Simulation summary

HSE run on an O vacancy near the interface of monoclinic ZrO2(001) on amorphous SiO2, 5.9 Å into the monoclinic ZrO2 from interface 2, at a site bonded to 3 Zr (remark: one site in one model; this method missed its lab check) finished: vertical -1→0 transition level above the VBM of monoclinic ZrO2 = 4.20 eV, reorganisation energy released in charge state 0 after vertical charge transition from -1 = 0.86 eV, offset ΔQ of the potential energy minima in the configuration coordinate diagram, 0/-1 = 2.2 amu^½ Å